According to DFT (PBE), tetrataenite (NiFe) has a mean density of states in a window of roughly ±0.2 eV centred on E_F of 0.586 states/eV per atom, a Fermi velocity averaged over the Fermi surface of 4.887 10⁵ m/s, a spin polarization around the Fermi energy of -39.75 % and a largest local spin magnetic moment μ_spin of 2.724 μB. In the lab, Fe0.5Ni0.5 (alloy, Fm-3m) shows an ordered moment of 2.6 μB (for Fe, neutron diffraction and magnetometry).
At the DFT (PBE) level, In on the Ir site (site 1 of 2) in ruthenium iridium oxide RuIr3O8 (No. 65) (1 in 6) shows a mean density of states in a window of roughly ±0.4 eV centred on E_F of 0.524 states/eV per atom.
At the DFT (PBE) level, the (0001) surface plane of A-type Lu2O3 (11.5 Å film) shows an EA of 2.75 eV. In the lab, Lu2O3 (Ia-3) shows an electron affinity of 2 eV.
At the DFT (PBEsol) level, a neutral missing C atom in Sr2Y2CP2 (No. 187) (28-atom cell) shows a mean density of states in a window of roughly ±0.4 eV centred on E_F of 0.383 states/eV per atom.
At the DFT-LDA level, the (100) surface plane of o-HfO2 (No. 29) (5.2 Å film) (remark: doubtful: it includes the strain energy of another functional's geometry) shows a surface energy of 1.70 J/m².
According to PW91, the (001) surface plane of body-centered tetragonal In (11.4 Å film) (remark: doubtful: it includes the strain energy of another functional's geometry) has a surface energy of 0.40 J/m². As measured, In (I4/mmm) has a mean surface energy of 0.63 J/m² (generally measured just below melting point).
According to DFT (PBEsol), a neutral Ga antisite on the Se site in a sheet of ordered GaSe0.5S0.5 (32-atom cell, from the pure elements) has an E_f of 3.27 eV.
According to PBE0@PBE, the (010) surface plane of ordered Ga0.5Al0.5N (No. 8) (4.8 Å film) has an EA of 3.19 eV.
At the SCAN level, P on the N site (next to 3 Hf and 3 Zr) in HfZr2CN2 (No. 156) (1 in 8) shows a mean density of states in a window of roughly ±0.4 eV centred on E_F of 0.286 states/eV per atom.
At the DFT (PBEsol) level, Bi on the Sn site (next to 4 Si) in Sn2Ge3Si7 (No. 156) (1 in 6) shows a substitution energy E_sub of 1.03 eV.
At the DFT (PBEsol) level, spinel MgIn2O4 shows an average volume per atom of 12.8 A^3/atom.
At the DFT (PBEsol) level, the (11-20) surface of PbZnS2 (R3m) (7.8 Å film) shows a VBM depth below vacuum of 5.23 eV.
At the DFT-LDA level, a sheet of GeBiSbTe4 (R3m) (2 layers) (remark: doubtful) shows a vacuum work function of 4.51 eV.
At the DFT (r2SCAN) level, a neutral P self-interstitial in ordered In0.75Ga0.25P0.125As0.875 (No. 6) (32-atom cell, from the pure elements) shows an E_f of 2.69 eV.
According to DFT (PBEsol), a sheet of r-BN (R3m) (1 layer) has an electron effective mass m* of 0.88 m_0.
At the DFT (PBE) level, Ge substituting for P (next to 1 B) in GaB2P3 (P3m1) (1 in 12) (remark: doubtful: it includes the strain energy of another functional's geometry) shows a substitution energy E_sub of 1.20 eV.